Calculated properties

## monoclinic NiCo2Se4
r²SCAN results
density ρ: 7.00 g/cm3
energy relative to the most stable decomposition products: 53 meV atom⁻¹
atomization energy per atom: 3.77 eV atom⁻¹
N(E_F): 0.33 per eV per atom

## ThAgIn in P6_3mc
GGA-PBE results
magnetization M: 0.00 μB per atom

## CuGaI4 in I-4
r2SCAN+rVV10 results
formation energy per atom: -0.45 eV atom⁻¹

## Cs2AgCuF6 in Fm-3m
HSE results
calculated minimum direct band gap: 2.49 eV
density ρ: 5.33 g/cm3

## CuMoO4-III
r²SCAN results
maximum local moment m_max: 0.65 μB
μ_0M_s: 0.00 T
magnetic energy difference ΔE = E_other − E_FM (lowest-energy other order): -22 meV per magnetic atom

## HfPd6Tl in P-6m2
r²SCAN results
average volume per atom: 16.2 A^3/atom

## cubic GeTe in Fm-3m
HSE results
calculated minimum direct band gap: 0.49 eV

## Mn3Si3B2O12 in Ia-3d
r2SCAN+U results
formation energy per atom: -2.27 eV atom⁻¹

## AlSi4C4N in R3m
HSEsol results
calculated minimum direct band gap: 3.42 eV
density ρ: 3.28 g/cm3
energy relative to the most stable decomposition products: 28 meV atom⁻¹

## AgCa2F7 in P-1
r²SCAN results
density ρ: 3.80 g/cm3
energy relative to the most stable decomposition products: 58 meV atom⁻¹
atomization energy per atom: 4.29 eV atom⁻¹

## Lu2Pt3Si in P-1
r²SCAN results
magnetization M: 0.00 μB per atom

## LiCa2Si2 in P4/mbm
r²SCAN results
compression modulus: 43 GPa

## V2MoO6F4 in P2_1
r2SCAN+rVV10 results
average volume per atom: 12.3 A^3/atom

## Mn2GeO6 in P4_2/mnm
a test of r2SCAN+U's magnetic order (no splitting calculated) results
average altermagnetic spin splitting (HSE06): 0.000 eV

## elpasolite Rb2NaYF6
r2SCAN0 results
calculated band-gap energy: 10.19 eV

## AgNiO2 in C2/m
r2SCAN+U results
formation energy per atom: -0.76 eV atom⁻¹